Calculated properties

PBEsol ΔSCF on HSE06 geometries predicts that an N atom (bonded to 3 Si at 1.66 to 1.76 Å; 5.3 Å from the defect's centre; 5.4 Å into the amorphous Si3N4 from the interface at the metal face (0001) of Al0.25Ga0.75N) at an N vacancy (charge -1; 3.7 Å into the amorphous Si3N4 from the interface at the N face (000-1) of Al0.25Ga0.75N) in a stack of Si3N4/Al0.25Ga0.75N system (polar Al0.25Ga0.75N orientations) (remark: atoms' shifts narrowly missed their lab check; one small model of the interface) has an E_B(N 1s, with defect) − E_B(N 1s, same atom without defect) of -0.08 eV, an initial-state N 1s binding energy shift relative to the same atom in the defect-free structure of -0.08 eV and a final-state contribution to the N 1s core-level shift relative to the same atom without the defect of 0.00 eV.

DFT-PBEsol gives the band of the antisymmetric C-H stretch of CH3 bonded to Si (6 modes per cell) at the reacting site before the step O-SiMe3* + MoO2Cl2 → O-MoO2Cl* + SiMe3Cl (earlier: SiMe3(NMe2) binds at O-H and loses NMe2 as HNMe2) on α-cristobalite SiO2(101) with 4.9 single silanols per nm² (1.6 nm² cell) a d_avg of the bonds involved in the stretching mode of 1.104 angstrom.

r²SCAN on HSE06 geometries gives the P_Ga defect in zinc blende gallium(III) phosphide (charge +1, spin 1/2, about C3v symmetry, nucleus: P with 1 P at 2.25 Å and 3 Ga at 2.39 to 2.43 Å, 3.92 Å from the atom with the most spin, mean of 3 alike) (remark: the isotropic part lacks core polarization) a ³¹P Fermi contact hyperfine constant of 59.2 MHz and a ³¹P anisotropic hyperfine coupling constant b (A∥ = a + 2b) of 17.0 MHz.

harmonic transition-state theory on optB88-vdW//rev-vdW-DF2 predicts that the surface reaction Ir(CH2CCH2)(CO)3(ads) → Ir(CO)3(ads) + CH2CCH2(ads) on CH3C-covered Ir(111) (6.2 CH3C per nm²) (simulation cell of 1.61 nm² in the surface plane) (remark: the same calculation in rev-vdW-DF2 missed its lab check on clean surfaces' barriers; an adsorbed state may be short-lived) has a lg(k_fwd/s⁻¹) at 200 °C of 10.1, a lg(k_fwd/s⁻¹) at 300 °C of 10.6 and a lg(k_fwd/s⁻¹) at 400 °C of 10.9.

RPBE on rescaled r²SCAN geometries gives a free-standing 1.17 nm diameter [100] nanowire of OsAl (space group Pm-3m) (Al12Os12 per period, 24 atoms in total) (remark: functionals differ widely on its moments) an electronic density of states at the Fermi energy, N(E_F) of 0.988 states/(eV atom).

DFT-r2SCAN predicts that a Zn atom (bonded to 4 O; 3.60 Å from the defect) at an O vacancy (charge 0; the missing O was bonded to 2 Ga and 1 Zn; nearest metals Ga at 1.5 Å, Ga at 1.7 Å, Ga at 3.5 Å, Ga at 3.6 Å and Zn at 3.6 Å) in amorphous oxide of Ga and Zn in the atomic ratio 1:1 (remark: not checked against measurements; a learned potential made the glass; includes a lasting rearrangement of the glass; with the core hole its sign may differ) has an initial-state Zn 1s core-level binding energy shift relative to the Zn average in the defect-free film of -0.05 eV and a ΔE_B(Zn 1s, initial state) with respect to the same site in the defect-free cell of 0.10 eV.

HSE06 ΔSCF on r²SCAN+rVV10 geometries predicts that a surface O atom (bonded to 3 Zn, and to Ge of the adsorbate; level with the adsorbate-free surface's top heavy atom) beside reacted GeH4 (split into GeH3 (on O) and H (on Zn)) on bare (10-10) facet of hexagonal wurtzite ZnO (θ = 0.75 nm⁻²) (remark: its lab check passed, but had no case like this; other products may be lower) has a binding energy E_b of the oxygen 1s level with respect to the vacuum level of the surface without adsorbates (calibrated to one measured line) of 536.29 eV and an O 1s CLS relative to the substrate component of 0.91 eV.

DFT-HSE06 predicts that a single absorbed water molecule (intact H₂O or 2 OH) in bulk amorphous Ga-Zn oxide, Ga:Zn = 1:2 (remark: a learned potential made the glass; not checked against measurements, and a related check on crystals missed) has a site-to-site scatter (1σ) next to voids of the energy to dissociate the molecule into two OH groups of 0.24 eV.

rev-vdW-DF2 predicts that the reaction MoCl4(g) + 4 SiH3N(CH3)2(g) → MoSi2(s) + 4 CH3NCH2(g) + 2 SiCl2(g) + 8 H2(g) (remark: this method missed its lab check, putting depositions too far uphill) has a reaction energy without zero-point or thermal corrections of 4.20 eV, a Gibbs free energy of reaction at 200 °C and 1 bar partial pressure of each gas of -2.11 eV, a Gibbs free energy of reaction at 300 °C and 1 bar partial pressure of each gas of -3.21 eV and a Gibbs free energy of reaction at 400 °C and 1 bar partial pressure of each gas of -4.33 eV.

transition-state theory on HSE06-D3(BJ)//r²SCAN+rVV10 predicts that the reaction O-SiH3* + H2O → O-SiH2(OH)* + H2 (co-reactant's ligand exchange; following O-H* + SiH3(NiPr2) → O-SiH3* + HNiPr2; the grafted Si is bonded to one O of the surface) on hydroxylated α-Al2O3(0001) surface bearing 15.3 bridging OH per nm² (periodic cell with a 1.37 nm² cross section) (remark: r2SCAN+rVV10 missed its lab check on barriers) has a decadic logarithm of the rate of passage over the barrier (s⁻¹ per empty site) starting from gas at 1 Torr and 100 °C of -12.2, a decadic logarithm of the rate of passage over the barrier (s⁻¹ per empty site) starting from gas at 1 Torr and 200 °C of -9.5, a decadic logarithm of the rate of passage over the barrier (s⁻¹ per empty site) starting from gas at 1 Torr and 300 °C of -7.6, a decadic logarithm of the rate of passage over the barrier (s⁻¹ per empty site) starting from gas at 1 Torr and 400 °C of -6.4, a log10(k_f/s⁻¹) at 100 °C starting from the adsorbed pre-reaction complex of -9.8 and a log10(k_f/s⁻¹) at 200 °C starting from the adsorbed pre-reaction complex of -5.4.

r²SCAN ΔSCF gives the In_Cd defect in cubic cadmium(II) telluride (charge +1, atom: Te with 1 In at 2.83 Å and 3 Cd at 2.89 Å, 2.8 Å from the defect) (remark: such values missed their lab check, which had only other elements) a Te 3d core-level shift (CLS) referenced to the ideal bulk crystal of 0.54 eV, an initial-state term of ΔE_B(Te 3d) (defective minus perfect crystal) of 0.58 eV and a final-state contribution to the Te 3d core-level shift relative to the perfect crystal of -0.04 eV.

r²SCAN+rVV10 predicts that the ligand transfer Cl* + HI → I* + HCl, which hands I to a top Hf atom (originally bonded to 4 O and 3 Cl) on Cl-terminated (-111) surface of monoclinic HfO2 with 9.2 Cl atoms per nm² (lateral cell area of 1.31 nm²) (remark: includes the strain of a crowded layer; the saddle may be that of another motion) has an I-Hf separation at the saddle point (bond formed in the reaction) of 3.03 angstrom, a H-Cl separation at the saddle point (bond formed in the reaction) of 1.29 angstrom, a r(H-I) at the TS, bond broken of 4.24 angstrom and a lower bound on the imaginary-mode wavenumber of the transition state of 286 cm-1.